First-principles data

When the reaction HfCl2* → HfCl* + Cl* on Hf/N-terminated HfN(100) is calculated with RPBE//rev-vdW-DF2, the energy barrier for the surface reaction from the adsorbed initial state is 1.25 eV.
We ran DD-r2SCAN on Mo on Al's site in alpha-Al2O3 (R-3c) (in its lowest form at each charge) (remark: the supercell may bias an open shell's anisotropy; not checked against measurements) and found that its lowest diagonal component of the elastic dipole tensor in its principal axes, for charge state -1 and a Fermi level at the valence band edge (positive if it swells the crystal) is 9.9 eV, its middle eigenvalue of the elastic dipole tensor, charge state -1, EF at the valence band maximum (positive for lattice expansion) is 24.1 eV and its highest principal component of the elastic dipole tensor, P_max (charge state -1, Fermi level at the valence band maximum, positive for expansion of the host) is 24.1 eV.
We ran harmonic transition-state theory on optB88-vdW//rev-vdW-DF2 on the reaction CH3NCH* + O* → CH3NC* + OH* on Mo(321) (remark: the same calculation in rev-vdW-DF2 missed its lab check on barriers) and found that its log10 of the forward rate coefficient in s⁻¹ per surface site at 200 °C, for unit coverages of the reactants is -0.5, its log10 of the forward rate coefficient in s⁻¹ per surface site at 300 °C, for unit coverages of the reactants is 1.9, its log10 of the forward rate coefficient in s⁻¹ per surface site at 400 °C, for unit coverages of the reactants is 3.6 and its log10 kb (s⁻¹ per site, unit coverages) at 300 °C is 4.2.
We ran HSE06 ΔSCF on r2SCAN geometries on an O atom (neighbours Ga at 2.03 Å (which has 5 O), Zn at 2.06 Å (4 O), In at 2.09 Å (5 O), In at 2.32 Å (6 O); 2.78 Å from the defect) at an O vacancy holding one H (charge +1; as H on metal; the missing O was bonded to 1 In, 1 Ga and 2 Zn; nearest metals Ga at 1.9 Å, In at 2.3 Å, Zn at 2.6 Å, Zn at 3.1 Å and In at 3.6 Å) in amorphous InGaZnO4 (a-InGaZnO4) (remark: not checked against measurements; a learned potential made the glass; includes a lasting rearrangement of the glass; without the cell's charged background, about 0.2 eV higher per unit of positive charge) and found that its ΔEB(O 1s) with respect to the pristine-film O average is 0.09 eV.
We ran GGA-PBEsol on cubic CdAu3 (Pm-3m) (remark: not checked against measurements) and found that its (ħω_p)² is 69.2 eV².
When the dissociative attachment process e + WH3 → H + WH2⁻ in the gas phase is calculated with r2SCAN-D4//ωB97X-D3(BJ) (remark: not checked against measurements), the thermochemical reaction threshold ΔE(0 K) is 2.17 eV.
We ran rev-vdW-DF2 on interstitial oxygen just below the Al/Ir-terminated (110) surface of IrAl (adsorbate density 5.9 O nm⁻² (3/cell), lowest-energy subsurface position of the weakest-bound atom for depths down to 2.15 Å, remaining adsorbates on the surface) (remark: this method missed its lab check on pure metals; metastable, as a structure with another adatom moved lies lower) and found that its ΔE vs. O(ads) is 2.55 eV.
When hydrogen interstitial close to the amorphous Al2O3/amorphous InGaZnO4 interface (depth of 4.7 Å in amorphous InGaZnO4 from interface 1, 1 O neighbor(s) in charge state +1, 1 In and 1 Zn neighbor(s) in charge state -1) is calculated with TASK (remark: one site in one model; one charge is only metastable; the glass itself may hold the carrier; includes a wider rearrangement of the stack; not converged with the cell's size; its depth differs with its charge; the same calculation in HSE06 missed its lab check), the defect level (+1/-1) above EV of a-InGaZnO4 is 2.57 eV.
We ran HSE on the carbon self-interstitial in 4H-SiC (4H polytype, charge +1, spin 1/2, about C1 symmetry, nucleus: C with 1 C at 1.31 Å and 2 Si at 1.83 to 1.84 Å, part of the defect, 1.31 Å from the atom with the most spin) and found that its isotropic ¹³C hyperfine coupling constant is 3.14 MHz, its b(¹³C) (where A∥ = a + 2b) is 30.4 MHz, its spin-up minus spin-down electron count in the atom's Voronoi cell is 0.249 electrons, its PAW-sphere s spin population of the atom is 0.005 electrons and its p-projected spin magnetization within the atom's PAW sphere is 0.130 electrons.
We ran rev-vdW-DF2 on the decomposition of adsorbed cyclo[CH2CH2CH2CH2CH2] to adsorbed cyclo[CH2CH2CH2CH2CH] and adsorbed H on Si-terminated RhSi(011) (MnP structure type, cell axes b < a < c) (remark: this method missed its lab check) and found that its energy barrier for the surface reaction from the adsorbed initial state is 1.05 eV and its transition-state energy relative to the gas-phase reactant is 0.55 eV.
When an O atom (bonded to 2 Ga and 2 Zn; 2.52 Å from the defect) at interstitial H (charge -1; as H on metal; nearest metals Ga at 1.6 Å, Zn at 1.9 Å, Ga at 2.5 Å, Zn at 3.2 Å and Zn at 3.5 Å) in amorphous In-Ga-Zn oxide (In:Ga:Zn = 1:3:6) is calculated with HSE06 on r2SCAN geometries (remark: such values missed their lab check; a learned potential made the glass; usually not the lowest form at this charge), the ¹⁷O QCC (C_Q) is -2.51 MHz.
When the reaction Si-N + NH3 → Si-NH2 + H-N of one molecule with one Si-N bond in non-crystalline Si3N4 (one typical bond, r = 1.74 Å, θ(Si–N–Si) = 118°/124° to it, nearest neighbors of attacked Si: 4 N, of leaving N: 3 Si) is calculated with r2SCAN on r2SCAN+rVV10 geometries (remark: not checked against measurements; a learned potential made the glass; other bonds change too), the pre-reaction complex (PRC) formation energy from the free gas molecule and the empty glass host is 1.94 eV.
When the reaction Ru(cymene)(chd) → Ru(cymene)* + chd (with one of the surface's OH pulled off it and onto the Ru in the product's settled form; Ru(cymene)(chd) = (1,3-cyclohexadiene)(p-cymene)ruthenium) on Cu2O(100) with 5.6 bridging OH per 100 Å² (model for the native oxide on copper) (1.43 nm² surface unit cell, gas-phase pressure of 10 Pa) is calculated with transition-state theory on rev-vdW-DF2//r2SCAN+rVV10 (remark: this method missed its lab check on sticking probabilities; a higher saddle may lie on the way; a lower path may exist; crowded by its periodic images; the saddle may be that of another motion; with estimated vibrations), the log10 of the net rate per site in s⁻¹ at 150 °C, for this reaction in the absence of competing ones is -21.2, the log10 of the net rate per site in s⁻¹ at 250 °C, for this reaction in the absence of competing ones is -17.7, the log10 of the net rate per site in s⁻¹ at 350 °C, for this reaction in the absence of competing ones is -15.4 and the log10 of the net rate per site in s⁻¹ at 450 °C, for this reaction in the absence of competing ones is -13.7.
We ran HISS on missing O atom near the interface of amorphous ZrO2 with amorphous Al2O3 (site in the amorphous ZrO2 film, 1.8 Å off interface 1, CN = 4 (Zr)) (remark: one site in one model; a lower structure may be missing; the same calculation in HSE06 missed its lab check) and found that its U_eff (q = +1) is 0.18 eV.
We ran ωB97M-V//ωB97X-D3(BJ) on the metathesis reaction TiBr4 + AlI3 → TiBr3I + AlBrI2 in the gas phase (remark: not checked against measurements) and found that its ΔH of reaction at 298 K is 2.3 kJ mol⁻¹, its reaction Gibbs energy ΔrG at 100 °C and 1 bar is -5.1 kJ mol⁻¹, its reaction Gibbs energy ΔrG at 200 °C and 1 bar is -7.0 kJ mol⁻¹, its reaction Gibbs energy ΔrG at 300 °C and 1 bar is -9.0 kJ mol⁻¹ and its reaction Gibbs energy ΔrG at 400 °C and 1 bar is -10.9 kJ mol⁻¹.
We ran RPBE on carbon on the aluminum site in trigonal Al3Ni2 (P-3m1) (1a sublattice of Al) (remark: not checked against measurements) and found that its formation energy relative to the most stable C site in the extreme Ni-rich limit, where a native defect has zero formation energy is 1.02 eV, its formation energy relative to the most stable C site in the extreme Al-rich limit, where a native defect has zero formation energy is 2.19 eV and its relative formation energy of C (most stable site = 0) at chemical potentials midway between the two limits is 1.44 eV.
We ran r2SCAN ΔSCF on an O atom (of a hydroxyl; neighbours Zn at 1.93 Å (which has 4 O), Zn at 2.05 Å (5 O), Zn at 2.06 Å (4 O); H at 0.984 Å; 0.98 Å from the defect) at interstitial H (charge +1; as a hydroxyl; nearest metals Zn at 2.3 Å, Zn at 2.6 Å, Zn at 2.6 Å, In at 2.7 Å and In at 2.8 Å) in amorphous multicomponent oxide with In, Ga and Zn cations in a mole ratio of 1:1:2 (remark: a learned potential made the glass; without the cell's charged background, about 0.2 eV higher per unit of positive charge) and found that its ΔEB(O 1s) with respect to the pristine-film O average is 1.28 eV.
We ran optB88-vdW//rev-vdW-DF2 on AlHBr2* → AlBr2* + H* on W(110) (remark: this method puts whole depositions too far uphill; a bond is so stretched that an adsorbate may be little more than its pieces) and found that its ΔrE for separately adsorbed species is -0.33 eV.
We ran PBEsol on r2SCAN+rVV10 geometries on an isolated slab with 8 metal-atom layers built from bulk ferroelectric Pca21 HfO2 in the (011) orientation (polar c axis, coverage of 1 HCl per 37 Å² on each face) (remark: not checked against measurements; includes the effect of the field from its faces' net charge; it may have no barrier to the lower form; rough, as the bare film leaves this phase; only metastable) and found that its binding energy per adsorbed HCl relative to the pristine film (negative for favorable binding) is -1.322 eV.
When interstitial Ti in zinc-blende InP (F-43m) is calculated with HSE (remark: a lower state may be missing; less sure for a partly filled d or f shell; a charge may not be stable; this method missed its lab check), the charge-state transition level (+4/+3) referenced to the VBM is 0.13 eV and the charge-state transition level (+4/+3) under the CBM is 1.29 eV.
When the reaction Ga(SiH3)3(g) + e⁻ → Ga(SiH3)2(g) + SiH3⁺(g) + 2e⁻ is calculated with ωB97M-V//ωB97X-D3(BJ) (remark: not checked against measurements), the thermochemical reaction threshold ΔE(0 K) is 10.81 eV.
When an acac overlayer on the (111) face of rhodium (1.57 nm² cell, acac: acetylacetonate) is calculated with rev-vdW-DF2 (remark: not checked against measurements), the E_f/adsorbate (mean) at 0.6 per nm², gas references CH4, H2O and H2 is 4.07 eV, the E_f/adsorbate (mean) at 1.3 per nm², gas references CH4, H2O and H2 is 4.05 eV, the E_f/adsorbate (mean) at 1.9 per nm², gas references CH4, H2O and H2 is 4.09 eV, the E_f/adsorbate (mean) at 2.5 per nm², gas references CH4, H2O and H2 is 4.19 eV, the E_f/adsorbate (mean) at 3.2 per nm², gas references CH4, H2O and H2 is 4.45 eV and the E_f/adsorbate (mean) at 4.5 per nm², gas references CH4, H2O and H2 is 5.06 eV.
We ran r2SCAN-D4//ωB97X-D3(BJ) on gaseous SeH(NHMe) (name: hydrido(methylamido)selenium) (remark: not checked against measurements) and found that its vertical ionization potential is 8.91 eV, its adiabatic IP is 7.82 eV, its AEA (anion consists of loosely bound fragments) is 0.55 eV and its vertical electron detachment energy of the weakly bound anionic fragment complex is 2.54 eV.
We ran HSE06-D3(BJ)//r2SCAN+rVV10 on the reaction Ru(tmm)(CO)3 → Ru(tmm)(CO)2* + CO (Ru(tmm)(CO)3 = tricarbonyl(trimethylenemethane)ruthenium) at a full inhibitor layer of butylphosphonic acid (bound by BuPO3H2 + OH* → PC4H10O3* + H2O; 0.7 per nm²) on SiOCH model surface of methylated a-SiO2 (2.8 Si-CH3/nm², 1.4 OH/nm²) (lateral cell area: 1.45 nm²) (remark: not checked against measurements; one patch of a glass that a learned potential made; the slab may have a lower form) and found that its transition-state level, with the zero of energy at the separated reactants is 1.24 eV, its Ea from the adsorbed state is 1.90 eV, its transition-state destabilization by the inhibitor (positive if raised), inhibited minus uninhibited surface at their respective best sites is 0.08 eV, its ΔE_rxn (separated reactants → adsorbed products) is 1.15 eV and its reaction energy from the separated reactants to the separated products is 1.35 eV.
We ran PBEsol ΔSCF on r2SCAN+rVV10 geometries on a surface Ru atom (bonded to 9 Ru, and to Cl of the adsorbate; level with the adsorbate-free surface's top heavy atom; one of 4 alike) beside intact adsorbed NbCl5 on bare Ru(0001) surface (adsorbate coverage of 0.99 per nm²) (remark: its lab check passed, but had no case like this) and found that its Fermi-referenced Ru 3d5/2 XPS binding energy calibrated to a single measured peak is 279.69 eV and its Ru 3d5/2 chemical shift referenced to the substrate's own Ru 3d5/2 line is -0.30 eV.
When ScSi (Cmcm) is calculated with r2SCAN + defect scattering theory (remark: not checked against measurements; this defect holds the excess only above a site fraction of about 3e-10 at 400 °C), the dilute-limit defect resistivity per 1 at.% Si excess, compensated by off-center Si substituting for Sc is 40.7 micro-ohm cm.
We ran ωB97M-V//ωB97X-D3(BJ) on the gas-phase dissociation SeCl(NEtMe)⁻ (in loosely held pieces) → SeCl⁻ + NEtMe (remark: not checked against measurements) and found that its reaction energy for dissociation at 0 K is 1.57 eV.
We ran ωB97M-V//ωB97X-D3(BJ) on the splitting of a free SbO(OH)2 molecule into neutral Sb(OH)2 and O fragments (remark: not checked against measurements) and found that its BDE(0 K) is 3.24 eV.
We ran HSE06 on r2SCAN geometries on the coherent twin boundary on (111) in cubic GaP (F-43m) (rotation-type twin, normal tensile strain ε⊥ = 3%, enthalpy at the fixed stress of that strain, twin-to-twin separation 36 Å) (remark: not checked against measurements) and found that its computed narrowing of the energy gap Eg is 0.016 eV, its valence band maximum relative to that of the perfect crystal is 0.011 eV, its ΔEc relative to the perfect crystal (positive = higher in energy) is -0.005 eV and its computed energy gap Eg of the pristine crystal (no fault) is 2.198 eV.
We ran r2SCAN+rVV10 with PBEsol's Born charges and ε∞ on perovskite SrTiO3 with 3 Ba for Sr in 4 formula units (lowest arrangement found, (001) film at +2% biaxial strain, space group Pmm2, pseudocubic axes a ≤ b, single domain at 0 K and fixed strain) (remark: this method missed its lab check; for one orientation of the dopants; the cell is polar, so this may be a frozen ferroelectric's response; omits the quantum motion that keeps real SrTiO3 non-polar) and found that its smallest principal value of the zero-frequency dielectric tensor is 23.5, its intermediate principal static dielectric constant is 43.3 and its static dielectric constant εs (largest principal component) is 118.
We ran rev-vdW-DF2 on r2SCAN+rVV10 geometries on the reaction Si-O + HF → Si-F + H-O of one molecule with one Si-O bond in BSG dielectric containing four boron atoms per 15 silicon atoms (represented by Si30B8O72) (single typical site: bond length 1.63 Å, Si under attack with 4 O neighbors, departing O with 2 Si neighbors and a bond angle of 126°) (remark: not checked against measurements; the glass is a bond-switching model) and found that its pre-reaction complex (PRC) formation energy from the free gas molecule and the empty glass host is -0.29 eV.
When Hf-substituted Al0.67Sc0.33N in the rocksalt structure (cation-site occupancy: 18.8% Hf, 6.25% compensating vacancies) (zero stress, one Al20Sc16Hf9N48 special quasirandom structure (SQS)) is calculated with r2SCAN+rVV10, the average effective coordination number of N is 5.3 and the average bond length of N is 2.133 Å.